Computed values

At the binary-encounter-Bethe (BEB) theory on Hartree-Fock orbitals with an ωB97M-V threshold level, gaseous RhCp(NCMe) (name: (acetonitrile)(cyclopentadienyl)rhodium) (remark: not checked against measurements; Hartree-Fock's electronic state may differ from DFT's) shows a σ_max (total electron-impact ionization) of 24.4 Å² and an incident electron energy at maximum ionization cross section of 74 eV.

According to transition-state theory on r2SCAN+rVV10, the reaction Ru(EtCp)2 → Ru(EtCp)* + EtCp* (Ru(EtCp)2 = bis(ethylcyclopentadienyl)ruthenium) at a full inhibitor layer of butanal (bound by butanal → C4H7O* + ½ H2; 6.1 per nm²), less one molecule per cell, on clean Co(0001) (1.47 nm² supercell, gas pressure 10 Pa) (remark: not checked against measurements; from a constrained structure, not a true saddle; the final products' energy is unknown; the inhibitors move aside, over an unknown barrier; the reference layer relaxed to a lower form; with estimated vibrations) has a log10 of net reaction events per site per second at 150 °C, disregarding competing reactions of -86.1, a log10 of net reaction events per site per second at 250 °C, disregarding competing reactions of -69.9 and a log10 of net reaction events per site per second at 350 °C, disregarding competing reactions of -58.9.

According to DD-PBE0 on HSE06 geometries, interstitial O next to interstitial O in β-Ga2O3 (space group C2/m) (charge -1, spin 1/2, about Ci symmetry, nucleus: Ga with 5 O at 1.84 to 1.98 Å, 1.97 Å from the atom with the most spin, mean of 2 alike) (remark: this charge is never the stable one) has a ∫(ρ↑ − ρ↓) dV over the atom's Voronoi cell of -0.004 electrons.

At the LAK on r2SCAN geometries level, an O atom (bonded to 3 Ga; 3.56 Å from the defect) at interstitial H (charge -1; as H on metal; nearest metals Ga at 1.7 Å, In at 1.7 Å, Ga at 2.6 Å, In at 2.9 Å and In at 3.4 Å) in amorphous In-Ga oxide (In:Ga = 3:1) (remark: such values missed their lab check; a learned potential made the glass; usually not the lowest form at this charge; includes a lasting rearrangement of the glass) shows a ¹⁷O NMR quadrupolar coupling parameter C_Q of 3.47 MHz.

According to HSE06-D3(BJ)//r2SCAN+rVV10, H2O adsorbed on a full inhibitor layer of aniline (bound by aniline + OH* → C6H6N* + H2O; 2.3 per nm²) on hydroxylated monoclinic ZrO2(-111) with 4.5 bridging OH nm⁻² (1.33 nm² surface unit cell) (remark: r2SCAN+rVV10 missed its lab check on layers' densities and losses) has an adsorption energy of the intact molecule, negative when bound of -0.89 eV.

According to LC-ωPBE-D3(BJ)/SMD//B3LYP-D4, the reaction of ZrF3–OZr(OH)3 (model compound for ZrO2) with HF and the H3O⁺ ion that cleaves the Zr–O linkage in water (pathway via initial coordination of the entering group to the metal, an alternative to the lowest one located, 3 additional explicit waters, preassembled etchant at 1 mol/L) (remark: this method missed its lab check; the metal has fewer neighbors than in many solids, so may react far more easily than its film; the metal may hold too few waters; ωB97M-V's barriers on metals are below measured ones; forms with a further bridge, which can be much lower, were left out) has a Gibbs energy of activation at 25 °C taken as the largest increase from the reactants or any preceding minimum of 58.0 kJ/mol.

At the r2SCAN level, Ir at the Al position (Ir_{Al}) in TiAl3 (space group I4/mmm) (most stable of the symmetry-inequivalent sites) shows an Ir Bader charge of -3.69 e, an Ir magnetic moment of 0.0 μB, a trace of the relaxation volume tensor of -2.6 Å3, a minimum Ir-Al distance of 2.67 Å and a minimum Ir-Ti distance of 2.82 Å.

According to ωB97X-D3(BJ), gaseous HfCl2(OH)2 (name: dichlorodihydroxohafnium) has an energy of zero-point vibrations of 0.738 eV, a lowest harmonic vibrational frequency of 97 1/cm and a highest normal-mode frequency (harmonic) of 4025 1/cm.